Computed values

An O atom (in C6H18N3O3Zr; bonded to O and C; accepting an H bond from O) of the adsorbed product of the step O-Zr(NMe2)3* + O3 → O-Zr(NMe2)2(NMeCH2-OOOH)* (earlier: Zr(NMe2)4 binds at O-H and loses NMe2 as HNMe2) on α-cristobalite SiO2(101) with 4.9 single silanols per nm² (coverage 0.61 per nm²) was studied in HSE06 ΔSCF on r2SCAN+rVV10 geometries (remark: its lab check passed, but had no case like this; the product may have lower forms; less sure, as electrons probably drifted into a level that the hole pulls down), where its E$_B$(O 1s) (adsorbate-free surface E$_{vac}$ = 0, calibrated to one experimental line) equals 539.02 eV and its O 1s BE shift from the substrate signal equals 1.07 eV.

Within PBEsol ΔSCF on r2SCAN+rVV10 geometries, a surface O atom (bonded to 2 Hf; 3.6 Å below the adsorbate-free surface's top heavy atom) beside intact adsorbed SiH(NMe2)3 on fluorinated monoclinic HfO$_2$($\bar{1}$11) surface (18.3 F/nm²) (coverage = 0.76/nm2) (remark: its lab check passed, but had no case like this; the surface is metastable, as it has a lower form; a bond of the surface opens) is found to have an E$_B$(O 1s) (adsorbate-free surface E$_{vac}$ = 0, calibrated to one experimental line) of 536.83 eV and an O 1s BE shift from the substrate signal of -1.00 eV.